DFT results

rhombohedral Li<sub>4</sub>CaHgSn<sub>2</sub> [R-3m] by MACE-MPA-0 (machine-learned potential) → minimum optical phonon frequency ω<sub>min</sub> at the Γ point (imaginary modes negative) 26.82 cm⁻¹
rhombohedral Ga<sub>4</sub>Al<sub>3</sub>N<sub>3</sub>As<sub>4</sub> [R3m] by DFT (PBEsol) → density of electronic states g(E) within roughly 0.4 eV on either side of the Fermi level 0.120 states/eV per atom